Compound, Symmetry, System, Method, "Distance from the Ag atom to its nearest neighbour, As (charge +1) [Å]"
In3AlAs4, P-43m, "interstitial Ag, an ordered alloy", DD-RSH-CAM, 2.66